D019 WCo3 [P63/mmc, No. 194] ((0001) plane strained biaxially by -1%) was studied in PBEsol+SOC, where its electronic density of states near the Fermi level (within about 0.2 eV) equals 0.797 states/eV per atom, its max. atomic spin moment m_s equals 0.322 μ_B and its maximum absolute site-resolved orbital moment m_orb equals 0.012 μ_B. WNi2 [Cmcm] was studied in HSE06 hybrid DFT, where its electronic density of states near the Fermi level (within about 0.2 eV) equals 0.263 states/eV per atom. BaAuZn2Sn [I4mm, No. 107] was studied in GGA-PBEsol, where its electronic density of states near the Fermi level (within about 0.2 eV) equals 0.400 states/eV per atom, its Hill-averaged shear modulus G_H equals 24.99 GPa, its E_Hill equals 66.15 GPa, its elastic modulus C11 equals 109.6 GPa, its elastic modulus C12 equals 23.49 GPa and its elastic modulus C13 equals 51.98 GPa. Within r²SCAN+SOC, BaMg2Zn2 [Cmmm, No. 65] (remark: doubtful) is found to have an electronic density of states near the Fermi level (within about 0.2 eV) of 0.554 states/eV per atom. Within optB86b-vdW, ordered SnS0.5Se0.5Te [P3m1, No. 156] is found to have an electronic density of states near the Fermi level (within about 0.2 eV) of 0.359 states/eV per atom. ScTiN [P-6m2, No. 187] (in the unit cell of ScZrN) was studied in r2SCAN meta-GGA, where its electronic density of states near the Fermi level (within about 0.2 eV) equals 0.557 states/eV per atom, its ħω_p (directional average) equals 1.795 eV, its intraband plasma frequency ω_p (E ∥ ab) equals 1.921 eV, its ħω_p,c equals 1.510 eV, its (ρλ)_avg over directions equals 40.48 10⁻¹⁶ Ω m² and its resistivity–mean free path product in the basal plane equals 39.49 10⁻¹⁶ Ω m². ordered In0.2Ga0.8P0.8Sb0.2 [R3m, No. 160] (in the unit cell of InGa4As4Sb) was studied in r²SCAN+rVV10, where its electronic density of states near the Fermi level (within about 0.2 eV) equals 0.081 states/eV per atom. FeAl2Si [P63/mmc, No. 194] was studied in DFT-LDA, where its electronic density of states near the Fermi level (within about 0.2 eV) equals 0.363 states/eV per atom. Mn2FeNi [Pmm2, No. 25] was studied in SG4, where its electronic density of states near the Fermi level (within about 0.2 eV) equals 1.177 states/eV per atom, its mean Fermi speed equals 2.166 10⁵ m/s, its Hill-averaged shear modulus G_H equals 149.1 GPa, its E_Hill equals 382.8 GPa, its Poisson's ratio from the Hill-averaged bulk and shear moduli equals 0.284 and its v_L (polycrystal) equals 7.348 km/s. ZrZn6 [Fm-3m] was studied in GGA-PBEsol (remark: doubtful), where its electronic density of states near the Fermi level (within about 0.2 eV) equals 0.917 states/eV per atom. Fe2Co [Cmmm, No. 65] was studied in PBEsol+SOC, where its electronic density of states near the Fermi level (within about 0.2 eV) equals 0.473 states/eV per atom, its max. atomic spin moment m_s equals 2.640 μ_B and its maximum absolute site-resolved orbital moment m_orb equals 0.071 μ_B. AgAu [Pmma, No. 51] (in the unit cell of PdAu) was studied in DFT-LDA, where its electronic density of states near the Fermi level (within about 0.2 eV) equals 0.242 states/eV per atom and its mean Fermi speed equals 12.15 10⁵ m/s. Within mBEEF, PtAu5 [Cmmm, No. 65] is found to have an electronic density of states near the Fermi level (within about 0.2 eV) of 0.311 states/eV per atom. ZnZr3 [Pmmn, No. 59] was studied in r2SCAN meta-GGA, where its electronic density of states near the Fermi level (within about 0.2 eV) equals 0.913 states/eV per atom. HfNb2Mo3 [Cmmm, No. 65] was studied in DFT-LDA, where its electronic density of states near the Fermi level (within about 0.2 eV) equals 0.924 states/eV per atom. TiAuAl [I4mm, No. 107] was studied in HSE12s, where its electronic density of states near the Fermi level (within about 0.2 eV) equals 0.424 states/eV per atom and its mean Fermi speed equals 5.493 10⁵ m/s.